First-principles data

crystal; symmetry; case; functional; remark; result
amorphous Ga-Zn-O with Ga:Zn = 5:1; -; "Ga atom (bonded to 4 O; 3.44 Å from the defect) at interstitial H (charge -1; as a hydroxyl; nearest metals Ga at 2.4 Å, Ga at 2.6 Å, Zn at 2.7 Å, Ga at 3.0 Å and Ga at 3.2 Å)"; DFT-r2SCAN; "not checked against measurements; a learned potential made the glass; metals trap two of the electrons; includes a lasting rearrangement of the glass; without the cell's charged background, about 0.2 eV higher per unit of positive charge; with the core hole its sign may differ"; "initial-state Ga 1s core-level binding energy shift relative to the Ga average in the defect-free film -0.09 eV; initial-state Ga 1s core-level binding energy shift relative to the same atom in the defect-free structure -0.14 eV"
non-crystalline In–Ga–Zn oxide with [In]:[Ga]:[Zn] = 1:4:1; -; "In atom (with a share of the trapped electrons; neighbours O at 2.16, 2.21 and 2.30 Å; nearest metal Ga at 2.99 Å; 3.71 Å from the defect) at interstitial H (charge -1; as a hydroxyl; nearest metals Ga at 2.4 Å, Ga at 2.7 Å, In at 2.8 Å, In at 3.0 Å and Ga at 3.1 Å)"; DFT-r2SCAN; "not checked against measurements; a learned potential made the glass; metals trap two of the electrons, and in HSE06 such forms are almost never as stable as charge +1; without the cell's charged background, about 0.2 eV higher per unit of positive charge; with the core hole its sign may differ"; "initial-state In 1s core-level binding energy shift relative to the In average in the defect-free film -0.21 eV; initial-state In 1s core-level binding energy shift relative to the same atom in the defect-free structure -0.65 eV"
corundum (Al₂O₃); -; cobalt at the aluminum position, q = -2, S = 1, approximate C3 symmetry; DD-PBE0 on HSE06 geometries; -; "net spin magnetization summed over all Al sites -0.01 electrons; net spin magnetization summed over all Co sites 1.90 electrons; net spin magnetization summed over all O sites 0.11 electrons"
amorphous SiO₂ with 1.4 × 10¹⁴ free OH groups/cm²; -; "etch step (*O)Si(OH)3 + H2O(g) + H2O(g) → *OH + H2O(g) + Si(OH)4(g) (H2O breaking the last Si-O back bond, with a second H2O as the proton's relay; once the site has reacted with 2 H2O), reacting Si initially has O nearest neighbors at 1.62, 1.62, 1.63 and 1.64 Å and loses its bond to the one at 1.64 Å, 1.45 nm² cell"; transition-state theory on rev-vdW-DF2//r2SCAN+rVV10; "r2SCAN+rVV10 missed its lab check on barriers; a higher saddle may lie on the way; one patch of a glass that a learned potential made; one site of one small amorphous model; the products lie above the transition state; the surface is metastable, as it has a lower form"; "log10 of the forward rate constant (s⁻¹) at 25 °C, starting from the adsorbed reactant -4.8; log10 of the forward rate constant (s⁻¹) at 250 °C, starting from the adsorbed reactant 2.3; log10 of the forward rate constant (s⁻¹) at 600 °C, starting from the adsorbed reactant 6.0"
Ga1 In1 O4 Zn1; R3m; lithium at the gallium position, ordered host, 1×10²⁰ defects per cm³ in charge state -2, excluding free-carrier scattering; HSE06 (partly with r2SCAN force constants) + T-matrix and Boltzmann transport; "the same calculation in r2SCAN missed its lab check on dopants that give free carriers; the defect's scattering is probably a little low; the real, disordered material conducts heat much less well"; "mean phonon-defect scattering rate at 0.5 THz (force-constant perturbation only) 0.038 ns⁻¹; mean phonon-defect scattering rate at 1 THz (force-constant perturbation only) 0.69 ns⁻¹"
P adatom on Ru(10-10); -; -; transition-state theory on PBEsol; the same calculation in r2SCAN+rVV10 missed its lab check on barriers; "surface-diffusion hop rate per path, second-lowest-barrier direction, 25 °C 4.1e-09 s⁻¹; surface-diffusion hop rate per path, second-lowest-barrier direction, 100 °C 7.1e-05 s⁻¹; surface-diffusion hop rate per path, second-lowest-barrier direction, 250 °C 4.7 s⁻¹; surface-diffusion hop rate per path, second-lowest-barrier direction, 400 °C 2200 s⁻¹"
antiparallel bilayer of GaSe-type AlTe sliding from AbbA BaaB to AbbA CbbC stacking; -; stacking notation starts at the bottom, capitals mark anions; r2SCAN+rVV10; -; a (fixed at the monolayer value) 4.077 Å
pristine TiN(100); -; ordered monolayer of the thiol C6HF5S (R-SH → RS* + ½ H2, R = pentafluorophenyl); r2SCAN+rVV10 on rev-vdW-DF2 geometries; this kind of calculation missed its lab check; packing density with the lowest energy per molecule among 2.8, 3.2 and 3.74 2.80 molecules/nm²
hydroxylated monoclinic HfO2(-111), with 2.3 terminal OH, 2.3 bridging OH and 2.3 H2O per nm²; -; "surface Hf atom (bonded to 6 O, and to Cl of the adsorbate; 2.0 Å below the adsorbate-free surface's top heavy atom) beside intact adsorbed HfCl4, coverage 0.76 per nm²"; r2SCAN+rVV10; a bond of the surface opens; "smallest bond length d(Hf–O) 1.99 Å; Hf-O bond length (max) 2.46 Å; bond length between surface Hf and adsorbate Cl 2.69 Å"
monoclinic ZrO2; P21/c; Te on O's site, charge -1, spin 1/2, on the O site with 3 Zr at a mean 2.09 Å, about C1 symmetry, nucleus: Zr with 7 O at 2.06 to 2.26 Å, 3.22 Å from the atom with the most spin; r2SCAN on HSE06 geometries; "hardly checked against measurements for such a metal; much of the isotropic part may be the PAW potential's error; the isotropic part is numerically unsure by about 3 MHz; the orbital term is left out, and may be large; the isotropic part lacks core polarization; in a test radical the isotropic part was over 25% off the all-electron value"; isotropic ⁹¹Zr HFCC 8.45 MHz
(110) surface of rock salt (Fm-3m) GaN; -; with H2O at Δμ = -1.5 eV (relative to the free molecule, 0 K), most stable termination located; r2SCAN+rVV10; this method missed its lab check; surface energy 0.030 J/m^2
β-Si₃N₄(0001) with 6.0 × 10¹⁴ OH/cm² and 6.0 × 10¹⁴ NH/cm²; -; "etch step (*N)Si(OH)3 + H2O(g) + H2O(g) → *NH + H2O(g) + Si(OH)4(g) (H2O breaking the last Si-N back bond, with a second H2O as the proton's relay; once the site has reacted with 2 H2O), supercell cross-section 1.50 nm²"; rev-vdW-DF2//r2SCAN+rVV10; "not checked against measurements; the reference surface relaxed to a lower form; the surface is metastable, as it has a lower form"; "combined adsorption energy E_ads of both molecules in the pre-reaction complex (negative if favourable) -1.14 eV; net energy change from isolated reactants to isolated products -0.03 eV; ΔE (separated reactants → adsorbed products) -1.45 eV; energy cost of releasing both volatile products from the surface into the gas phase 1.42 eV"
amorphous Ga₂O₃; -; "Ga atom (bonded to 5 O; 3.78 Å from the defect) at an O vacancy (charge 0; the missing O was bonded to 3 Ga; nearest metals Ga at 1.5 Å, Ga at 1.6 Å, Ga at 2.1 Å, Ga at 3.2 Å and Ga at 3.4 Å)"; LAK on r2SCAN geometries; "such values missed their lab check; a learned potential made the glass; the sign means little, as η is near 1"; gallium-71 quadrupolar coupling C_Q -9.8 MHz
gaseous SbH(OSiMe3); -; name: hydrido(trimethylsiloxo)antimony; ωB97M-V//ωB97X-D3(BJ); not checked against measurements; adiabatic ionisation energy 7.54 eV
wurtzite AlN; P63mc; Ca on Al's site next to Ga on Al's site, charge 0, spin 1/2, about C1 symmetry, nucleus: Al with 4 N at 1.86 to 1.90 Å, 1.9 Å from the atom with the most spin; DD-PBE0 on HSE06 geometries; -; "²⁷Al quadrupolar coupling constant 6.25 MHz; Voronoi atomic spin population ρ -0.004 electrons"
amorphous Ga-Zn oxide (Ga:Zn = 2:1); -; "O atom (bonded to 3 Ga; 3.05 Å from the defect) at an O vacancy with one H 2.0 Å away (charge -1; as H on metal; the missing O was bonded to 2 Ga and 2 Zn; the metals nearest to the vacant site are Ga at 1.5 Å, Zn at 1.6 Å, Ga at 2.0 Å, Zn at 2.7 Å and Zn at 2.8 Å)"; LAK on r2SCAN geometries; "such values missed their lab check; a learned potential made the glass; metals trap two of the electrons"; NQCC C_Q for ¹⁷O 5.47 MHz
(100)-oriented silicon with 13.5 × 10¹⁴ fluorine atoms/cm² added to its bare p(2×2) asymmetric-dimer surface; -; one impact of a neutral 15 eV Ar atom, incident along the normal, aimed at a point 0.1 Å from the highest atom, which is F, on a line that passes 0.10 Å from F 1.0 Å above the top and 1.01 Å from Si 0.2 Å below the top, slab at 0 K; DFT-r2SCAN; "not checked against measurements; one trajectory, not a mean"; energy of the relaxed post-impact slab and all outgoing species at rest, relative to the initial slab plus the isolated projectile 3.63 eV
amorphous In2O3; -; "O atom (bonded to 3 In; 2.52 Å from the defect) at an O vacancy holding two H (charge 0; as two H on metals; the missing O was bonded to 3 In; nearest metals In at 2.2 Å, In at 2.3 Å, In at 2.4 Å, In at 3.2 Å and In at 3.2 Å)"; DFT-r2SCAN; "such values missed their lab check; a learned potential made the glass"; "NQCC C_Q for ¹⁷O 5.11 MHz; electric-field-gradient (EFG) asymmetry η 0.38"
adsorbed F atom on Rh(100); -; -; optB88-vdW//rev-vdW-DF2; the same calculation in rev-vdW-DF2 missed its lab check; "E_ads (negative if bound) -4.02 eV; formation energy w.r.t. HF(g) + H₂(g) -0.22 eV"
the intermediate in the aqueous cleavage of the Nb-O bond of NbO(OH)2-ONbO(OH)2 (a cluster model of Nb2O5) by HF; -; "3 further explicit waters, etchant at 1 mol/L, a path on which the metal first binds the new group; at this point: with the bond whole and a new group other than water on the metal"; ωB97M-V/SMD//B3LYP-D4; -; "Wiberg bond index of the Nb–O bond to the leaving group 0.92; intrinsic atomic orbital (IAO) charge of the departing oxygen -0.77 e"
ZrCl₄ adsorbed on unpassivated 4H-SiC(11-20); -; adsorbed as the whole molecule, 0.93 per square nanometre; r2SCAN+rVV10; this method missed its lab check; adsorption energy E_ads (negative = exothermic) -3.09 eV
Sn adatom on W(211); -; -; transition-state theory on r2SCAN+rVV10 with PBEsol's prefactor; "this method missed its lab check on barriers; the program warned about an electronic state; the slab's magnetism may be an artefact"; "surface-diffusion hop rate per path, second-lowest-barrier direction, 25 °C 3.5e-15 s⁻¹; surface-diffusion hop rate per path, second-lowest-barrier direction, 100 °C 8.9e-10 s⁻¹; surface-diffusion hop rate per path, second-lowest-barrier direction, 250 °C 0.0013 s⁻¹; surface-diffusion hop rate per path, second-lowest-barrier direction, 400 °C 3.3 s⁻¹"
near-interfacial V_O defect with one S atom added, a-Al₂O₃ on a-InGa₃Zn₂O₈; -; 0.7 Å into the a-Al₂O₃ from interface 1; DFT-r2SCAN; "one site in one model; one charge is only metastable; the passivant doesn't stay bonded at the defect; includes a wider rearrangement of the stack; an unsure charge correction; its depth differs with its charge; the same calculation in HSE06 missed its lab check"; thermodynamic transition level ε(+6/+5) relative to the valence band maximum of amorphous InGa₃Zn₂O₈ 1.92 eV
bare wurtzite ZnO(10-10); -; "surface Zn atom (bonded to 3 O, and to N of the adsorbate; 0.1 Å above the adsorbate-free surface's top heavy atom) beside the adsorbed product of the step SiH3* → SiH2* + H* (earlier: SiH3(NiPr2) dissociates at its bond to NiPr2), coverage 0.75 per nm²"; r2SCAN ΔSCF on r2SCAN+rVV10 geometries; "its lab check passed, but had no case like this; the product may have lower forms"; "EB(Zn 2p3/2) − EB(substrate Zn 2p3/2) -0.12 eV; initial-state component of the Zn 2p3/2 binding energy shift with respect to the substrate line -0.08 eV; screening component of the substrate-referenced zinc 2p3/2 binding-energy shift -0.04 eV"